DFT results

formula & symmetry & theory & remark & result \\
\hline
Pb4SeTe2S & Cmmm & DFT (LDA) & doubtful: it includes the strain energy of another functional's geometry & energy of mixing from Pb4SeTe3 and Pb4SeS3 in the Cmmm structure 54.88 meV/atom \\
Al1 Mg4 Sn1 & P4/mmm, tetragonal & DFT-PBEsol & - & density of states within about 0.2 eV of the Fermi level 0.348 states/eV per atom; shear modulus (Hill average) 22.14 GPa; Young's modulus (Hill average) 56.54 GPa; elastic constant C11 68.79 GPa; elastic constant C12 24.57 GPa; elastic constant C13 32.32 GPa \\